r2SCAN+U predicts that O3Ti2 [Pbcn, no. 60] has a density of 4.57 g/cm³. Experimentally, O3Ti2 (R-3c) has a density of 4.486 g/cm³ (298 K).
r2SCAN+U predicts that CuHoO3 [Pbcm, no. 57] has a volume of 11.9 Å³ per atom.
HSE gives GaPSr [Pnma, no. 62] a calculated least direct gap of 0.94 eV.
r²SCAN predicts that La4Al3 [I4/mmm] has a shear modulus of 25 GPa and a Young's modulus of 61 GPa.
GGA-PBEsol predicts that the (10-10) surface of Mo4N3H [P63/mmc] has a surface energy of 2.47 J/m².
r²SCAN predicts that Al3Ba [Cmcm, no. 63] has a shear modulus of 35 GPa and a Young's modulus of 84 GPa.
r²SCAN gives Ca3Fe2O7 [P21] (remark: the magnetic order is undecided) a largest atomic moment of 3.36 μB, a magnetisation of 0.00 T and a lead of parallel spins over the best other order of -1 meV per magnetic atom.
r²SCAN gives MgTiTaN3 [C2/m] a shear modulus of 180 GPa and a Young's modulus of 438 GPa.
r²SCAN gives Ca2Mo3O8(10-13) surface [P6_3mc, no. 186] (remark: may be polar) a surface energy of 1.56 J/m².
r²SCAN predicts that AlGaRb2Sn4(10-1) surface [P2_1, no. 4] has a surface energy of 0.36 J/m².
r²SCAN gives Al3Ir2 [P-4c2, no. 116] a density of 10.21 g/cm³, an energy above competing phases of 188 meV/atom, a cohesive energy of 5.76 eV/atom and a states at Fermi level of 0.25 per eV per atom.
r2SCAN+DMFT at 600 K with no U on the anions predicts that La3O6Ti [Cmc2_1, no. 36] has a photon energy at which an insulator's absorption reaches 5 per μm by DMFT of 4.6 eV, a solar absorptance of an insulator's 200 nm film by DMFT of 42 %, an absorption coefficient at 633 nm by DMFT of 2.1 per μm and a reflectance at 633 nm by DMFT of 13 %.
r2SCAN, at 300 K with vibrations gives CaO6PtSn2 [Cmmm, no. 65] a volume at 300 K with vibrations by r2SCAN of 12.82 Å³ per atom.
r2SCAN+rVV10 predicts that BaBi2O4 [C2/m, no. 12] has a bulk modulus of 29 GPa.
r2SCAN+rVV10 gives Li4P2Zn [I2_12_12_1, no. 24] a density of 2.59 g/cm³, an energy above competing phases of 24 meV/atom and a cohesive energy of 2.88 eV/atom.
r²SCAN predicts that wurtzite BeO (temperature: 300, grain: 20) has a lattice thermal conductivity along c at 300 K by the Boltzmann equation in r2SCAN of 376.24 W/(m K). Measurements on it find a thermal conductivity of 210 W/(m K) (300 K).